Calculated properties

K2HOBr (P21/m), (100) surface, 12.6 Å film
functional: GGA-PBEsol
electron affinity χ: 1.09 eV

LaLi3As2(10-10) surface (P-3m1, No. 164), 14.9 Å thick
functional: vdW-DF2
electron affinity χ: 3.78 eV

MgPb3S3Se (Cm), (010) surface, 8.2 Å film
functional: HSE06 hybrid DFT
electron affinity χ: 3.00 eV

orthorhombic InAgSe2(010) surface, 8.5 Å thick
functional: GGA-PBEsol
electron affinity χ: 4.50 eV

Hf2N2O(010) surface (P2_1/m, No. 11), 6.8 Å thick
functional: DFT-LDA
electron affinity χ: 2.85 eV

CdTe(001) surface (Pnma, No. 62), 15.3 Å thick
functional: TPSS
electron affinity χ: 3.96 eV
expt.: CdTe (zinc blende, F-43m): electron affinity 4.3 eV

In4GaAs3Sb2 (Cm), (010) surface, 8.7 Å film
functional: N12-SX
electron affinity χ: 3.43 eV

Na3H2I, (100) surface slab, around 9 Å in thickness, indices relative to the ordered structure's axes, outermost Na exchanged for K
functional: r2SCAN meta-GGA
electron affinity χ: 0.55 eV

MnAgSe2(11-20) surface (R3m, No. 160), 3.7 Å thick
functional: HSE06 hybrid DFT
remark: not the ground state; doubtful
electron affinity χ: 4.73 eV

TiMgN2(11-20) surface (R-3m, No. 166), 10.5 Å thick
functional: GGA-PBEsol
electron affinity χ: 3.55 eV

IrMgRbCl6(11-20) surface (P312, No. 149), 6.3 Å thick
functional: DFT-LDA
electron affinity χ: 5.65 eV

Sc4GeTe4 (C2/m), (110) surface, 7.6 Å film
functional: GGA-PBEsol
electron affinity χ: 4.17 eV

CaRuAsF (P4/nmm), (100) surface, 4.0 Å film
functional: HSE06 hybrid DFT
electron affinity χ: 3.68 eV

HgZn2O3 (Fdd2), (010) surface, 10.2 Å film
functional: GGA-PBEsol
electron affinity χ: 5.21 eV

Sn2Pb3SeTe4(110) surface (I4/mmm, No. 139), 9.5 Å thick
functional: optB88-vdW
electron affinity χ: 4.00 eV

Li2SeI6 (R-3, No. 148), 2D sheet, 1 layer thick
functional: DFT-LDA
electron affinity χ: 4.72 eV

Ga3InSe3S (Pm, No. 6), 2D sheet, thickness of 2 layers
functional: r2SCAN+D3(BJ)
remark: doubtful
electron affinity χ: 3.74 eV

Ra2TeH2, (101) surface slab, around 8 Å in thickness, indices relative to the ordered structure's axes, outermost H exchanged for I
functional: HSE06 hybrid DFT
electron affinity χ: 1.69 eV

CuAgCs2Br6(100) surface (I4/mmm, No. 139), 7.4 Å thick
functional: SOGGA
electron affinity χ: 5.42 eV

Li2S(11-20) surface (P6_3/mmc, No. 194), 9.7 Å thick
functional: GGA-PBEsol
electron affinity χ: 1.86 eV

K2RbI3(11-20) surface (P-3m1, No. 164), 12.6 Å thick
functional: GGA-PBEsol
electron affinity χ: 1.83 eV

TlMnCl3 (Pnma), (010) surface, 7.5 Å film
functional: optPBE-vdW
electron affinity χ: 3.92 eV

PdRb2SSe(100) surface (Imm2, No. 44), 3.7 Å thick
functional: r2SCAN+rVV10
electron affinity χ: 3.13 eV

CsAsF4 (C2), (100) surface, 11.4 Å film
functional: WC
electron affinity χ: 2.35 eV